Rb-Ag-Au compound Rb4AgAu3 (Im-3m, #229)
functional: r²SCAN
atomic volume: 35 Å3/atom

FeSc4Br4F (P42/nnm, #134)
functional: r2SCAN+U
atomic volume: 24 Å3/atom

HfGe4Bi5 (Pm)
functional: r2SCAN+rVV10
atomic volume: 28 Å3/atom

Cs2NiMnO4 (P2)
functional: r2SCAN+U
atomic volume: 18 Å3/atom

Nb2Fe (Pmmm)
functional: GGA-PBEsol
atomic volume: 15 Å3/atom

Cs4(CN)Br3 (R3m)
functional: r²SCAN
atomic volume: 43 Å3/atom

Cu2PtRuO5 (P-1)
functional: r²SCAN
atomic volume: 11 Å3/atom

barium indium aluminum silicide BaInAlSi (Ibca, #73)
functional: r²SCAN
atomic volume: 27 Å3/atom